Simulation summary

r2SCAN+rVV10 with HSE06 band edges predicts that an Ir-for-Cd substitution in greenockite (cadmium monosulfide) (at the chemical-potential limit giving the lowest formation energy, Δμ(Ir) = 0 eV, Δμ(Cd) = -0.7 eV (elemental references)) (remark: an unsure finite-size correction; not checked against measurements) has a formation energy with Fermi level at valence band top (charge +3) of 1.20 eV.
r2SCAN+rVV10 with HSE06 band edges gives an Al-for-Sb substitution in orthorhombic diantimony triselenide (Pnma, no. 62) (4c Wyckoff site, 5-fold coordinated by selenium at 2.84 Å on average, optimal growth conditions for incorporation, aluminum and antimony chemical potentials of -2.1 and -0.35 eV relative to the pure elements) (remark: not checked against measurements) a formation energy with Fermi level at valence band top (charge 0) of 0.56 eV and a formation energy with Fermi level in mid gap of 0.56 eV.